Computed values

Crystal  Case  Method  Remark  Result
freestanding (011)-oriented Hf<sub>0.5</sub>Zr<sub>0.5</sub>O<sub>2</sub> thin film 4 cation layers thick, cut from the ferroelectric orthorhombic Pca2_1 phase  polar axis along c, alternating Hf and Zr planes, clean surfaces  one-shot HSE06 on r²SCAN+rVV10 orbitals and geometries  not checked against measurements; it may have no barrier to the lower form; only metastable; the k-mesh can miss a band edge  ionization potential E<sub>vac</sub> − E<sub>VBM</sub> at the positively polarized surface 6.57 eV; IP (P⁻ surface) 7.07 eV; electron affinity of the positive polar surface 1.45 eV; E<sub>ea</sub> (negatively polarised face) 1.95 eV; calculated E<sub>g</sub> (counting any surface states) 5.12 eV
free-standing (100) slab of antipolar orthorhombic (Pbca) HfO<sub>2</sub> with 6 cation layers  planes indexed using lattice constants 10.0, 5.2, 5.0 Å, after adsorption of 3 H<sub>2</sub>O on each face of the 26 Å² cell  one-shot HSE06 on r²SCAN+rVV10 orbitals and geometries  not checked against measurements; some molecules are loosely bound and turn easily; sensitive to the arrangement of H; the k-mesh can miss a band edge  two-surface average ionization energy (IE) 8.70 eV; depth of the conduction band minimum below the vacuum level, averaged over both faces 2.35 eV; calculated E<sub>g</sub> (counting any surface states) 6.34 eV
M-phase (P21/c) ZrO<sub>2</sub> (010) film with 12 layers of metal ions and vacuum on both sides  clean surface  one-shot HSE06 on r²SCAN+rVV10 orbitals and geometries  this method missed its lab check; the k-mesh can miss a band edge  ionisation energy I from bulk E<sub>v</sub> (mean of top and bottom faces) 8.79 eV